Simulation summary

formula & symmetry & method & net magnetic moment μ [μB per atom] \\
\hline
NiSb$_2$Yb & No. 129 & PBE & 0.00 \\